{"formula": "Ni-Al compound Ni2Al3", "sg": "P-3m1, no. 164", "case": "site-exchange disorder, S_LRO = 0.75, versus 1 for the ordered crystal and 0 for random site occupancy", "xc": "PBEsol", "closest Ni···Ni contact [Å]": 2.34, "d_min(Ni–Al) [Å]": 2.25, "closest Al···Al contact [Å]": 2.45}